Calculations on a Zn atom (bonded to 4 O; 3.43 Å from the defect) at interstitial H (charge -1; as a hydroxyl; nearest metals Zn at 2.5 Å, In at 2.6 Å, Zn at 2.6 Å, In at 3.0 Å and Zn at 3.0 Å) in low-density amorphous InGaZnO4 (4.75 g/cm³) with r²SCAN (remark: not checked against measurements; a learned potential made the glass; it may ionize in a larger cell; metals trap two of the electrons, and in HSE06 such forms are almost never as stable as charge +1; without the cell's charged background, about 0.2 eV higher per unit of positive charge; with the core hole its sign may differ) yield an initial-state Zn 1s binding energy relative to the average for zinc in the defect-free film of 0.03 eV and a Zn 1s binding energy shift without final-state effects, relative to the same atom in the absence of the defect of 0.17 eV.